{"compound": "BeLi2F4", "space_group": "I-42m", "method": "PBEsol+D3(BJ)", "hole mass (harmonic mean over directions) [m_e]": 1.950}
{"compound": "VMo3Se7Te", "space_group": "P3m1", "method": "rev-vdW-DF2", "volume [Å³/atom]": 20.9}